Calculated properties

TaW₄ in C2/m (+1.2% biaxial strain in the (001) plane) was studied in GGA-PBEsol, where its cell parameter a equals 13.24 Å, its cell length b equals 4.539 Å, its c-axis lattice parameter equals 2.727 Å, its density ρ equals 18.76 g cm⁻³, its mean nearest-neighbour (NN) spacing equals 2.727 Å and its d_min(Ta–first shell) equals 2.727 Å.
Within EAM (force field), Al₅Ni₂ in R-3m (+0.8% biaxial strain in the (0001) plane) is found to have a mean atomic volume of 14.0 Å³/atom.
ordered PbS₀.₅Se₀.₅ in R-3m was studied in GGA-PBE (remark: without LO-TO splitting), where its highest phonon wavenumber at q = 0 (without LO–TO splitting) equals 183 cm-1.
Within r²SCAN, Cd2SeTe in P-4m2 is found to have a density ρ of 5.598 g cm⁻³, a mean nearest-neighbour (NN) spacing of 2.719 Å, a cell parameter a of 4.497 Å, a c-axis lattice parameter of 6.327 Å and a shortest Cd–X distance (X any atom) of 2.687 Å.
Within GGA-PBE, ordered Ga₀.₂₅Al₀.₇₅Sb in R3m (-0.75% biaxial strain in the (0001) plane) is found to have a mean atomic volume of 29.9 Å³/atom.
AlAs₃BGa in P6₃mc was studied in optB88-vdW, where its DOS near E_F (about ±0.4 eV) equals 0.375 states/eV per atom.
AsGa₂In₂P₃ in Pmm2 (+2% uniaxial strain along [100]) was studied in GLLB-SC, where its harmonic average of the effective mass of holes over crystal directions equals 0.174 m₀.
Within TPSS, CrHfN₂ in P-6 (on the lattice of HfMoN2) is found to have a DOS near E_F (about ±0.4 eV) of 0.519 states/eV per atom.
ordered Mg₀.₅Zn₀.₅O in R-3m (-1.6% biaxial strain in the (0001) plane) was studied in rigid-ion Morse (force field), where its strain energy per atom equals 5.744 meV per atom and its average of the two in-plane principal stresses (tension taken as positive) equals -6.353 GPa.
ordered Ge₀.₂₅Si₀.₇₅O₂ in P3 (at 1.5 GPa) was studied in r2SCAN+D3(BJ), where its mean atomic volume equals 15.4 Å³/atom.
Cs₄F₁₂NbPt in P-3m1 was studied in GGA-PBE, where its formation energy from the elements equals -2.61 eV/atom.
Within MACE-MPA-0 (machine-learned potential), ordered Sn₀.₁₂₅Si₀.₈₇₅ in P-43m is found to have a mean atomic volume of 22.2 Å³/atom.